| compound | method | remark | result |
|---|---|---|---|
| amorphous In-Ga oxide (In:Ga = 1:5) | r2SCAN | a learned potential made the glass | proportion of Ga atoms with CN = 4 56 %; proportion of Ga atoms with CN = 5 39 %; proportion of Ga atoms with CN = 6 5 % |
| amorphous Ga_2Zn_1O_x | r2SCAN | a learned potential made the glass | proportion of Ga atoms with CN = 4 77 %; proportion of Ga atoms with CN = 5 23 %; proportion of Ga atoms with CN = 6 1 % |
| amorphous InGaZnO with metal composition In:Ga:Zn = 5:1:6 in atomic ratio | r2SCAN | a learned potential made the glass | proportion of Ga atoms with CN = 4 86 %; proportion of Ga atoms with CN = 5 14 % |
| amorphous InGaZnO with metal composition In:Ga:Zn = 3:2:1 in atomic ratio | r2SCAN | a learned potential made the glass | proportion of Ga atoms with CN = 4 64 %; proportion of Ga atoms with CN = 5 34 %; proportion of Ga atoms with CN = 6 3 % |
| amorphous InGaZnO with metal composition In:Ga:Zn = 2:1:1 in atomic ratio | r2SCAN | a learned potential made the glass | proportion of Ga atoms with CN = 4 69 %; proportion of Ga atoms with CN = 5 28 %; proportion of Ga atoms with CN = 6 3 % |